DFT results

Task: estimate the BLYP result for YAg$_{2}$Pb$_{2}$ (space group I4/mmm) (remark: doubtful: it relaxed to a cell whose proportions differ from the given one's by over 8%).
Answer: formation energy from the elements -0.04 eV/atom

Q: What does DFT-PBEsol give for Y$_{2}$Co$_{3}$RhB$_{4}$C$_{2}$ (space group C222)?
A: The mean atomic volume is 10.8 Å³ per atom.

Q: What does DFT-r2SCAN give for Y$_{2}$Fe$_{2}$In (space group Cmmm) (-0.8% (010) biaxial strain)?
A: The unit-cell parameter a is 3.668 angstrom, the b-axis length is 13.65 angstrom, the lattice constant c is 4.106 angstrom, the mass per unit volume is 6.532 g cm⁻³, the mean distance to the closest neighbouring atom is 2.575 angstrom and the shortest Fe nearest-neighbour distance is 2.090 angstrom.

Task: estimate the r2SCAN+rVV10 result for Ge$_{3}$Si$_{4}$C$_{3}$ (space group Cm) (at p = 4 GPa) (remark: doubtful: the k-mesh, or the interpolation on it, may be too coarse).
Answer: density of states N(E) averaged over approximately E$_{F}$ ± 0.2 eV 0.085 states/eV per atom

Q: What does TM give for Pd2Si (space group P-62m) (-1% biaxial strain in the (11-20) plane)?
A: The density of states N(E) averaged over approximately E$_{F}$ ± 0.2 eV is 0.208 states/eV per atom.

Q: What does r2SCAN+D3(BJ) give for ZrTaSe$_{2}$Te$_{2}$ (space group P$\bar{3}$m1)?
A: The formation energy from the elements is -0.99 eV/atom.

Task: estimate the r2SCAN+D3(BJ) result for NbSn$_{2}$S$_{3}$Te$_{2}$Se (space group Cm).
Answer: average nearest-neighbor distance at the 6-coordinate Sn site 2.840 angstrom

Task: estimate the DFT (LDA) result for V$_{2}$MnPd$_{9}$ (space group P4/mmm).
Answer: net spin moment 0.47 μB/atom

Task: estimate the DFT-HSE06 result for tetragonal In2SmO4Cl (space group P4/mmm) (on the lattice of SmBi2O4Cl).
Answer: calculated bandgap energy 0.00 eV

Q: What does DFT-PBEsol give for potassium hexafluoroantimonate (space group Fm$\bar{3}$m) (under uniaxial strain of +0.5% in the [001] direction)?
A: The static ε$_{r}$ is 3.2.

Q: What does DFT-r2SCAN give for beryllium silicon nitride (space group P3m1)?
A: The mass per unit volume is 3.209 g cm⁻³, the mean distance to the closest neighbouring atom is 1.718 angstrom, the unit-cell parameter a is 2.878 angstrom, the lattice constant c is 4.697 angstrom and the shortest distance between beryllium and a neighbouring atom is 1.734 angstrom.
In the lab, BeSiN2 (wurtzite, P63mc) shows a density of 3.24 g/cm³ (calculated from lattice parameters, X-ray).

Task: estimate the DFT-r2SCAN result for Sc$_{2}$In$_{3}$YN$_{6}$ (space group P3m1).
Answer: mean atomic volume 12.6 Å³ per atom

Task: estimate the DFT-PBEsol result for TiVAl (space group I4mm).
Answer: mean atomic volume 15.0 Å³ per atom

Q: What does DFT-r2SCAN give for FeNi2Au (space group R-3m) (-0.75% biaxial strain in the (0001) plane)?
A: The density of states N(E) averaged over approximately E$_{F}$ ± 0.2 eV is 0.881 states/eV per atom, the average v$_{F}$ is 3.756 10⁵ m/s, the spin polarization around the Fermi energy is -68.24 % and the highest spin magnetic moment among all atomic sites is 3.094 μ_B.

Task: estimate the r2SCAN+D3(BJ) result for C$_{14}$H$_{18}$Au$_{2}$Cl$_{4}$N$_{2}$ (space group C2/m).
Answer: formation energy from the elements -0.20 eV/atom

Q: What does DFT (LDA) give for PuPd$_{2}$Si$_{2}$ (space group I4/mmm) (+2.4% (110) biaxial strain)?
A: The density of states N(E) averaged over approximately E$_{F}$ ± 0.4 eV is 1.662 states/eV per atom and the highest spin magnetic moment among all atomic sites is 4.991 μ_B.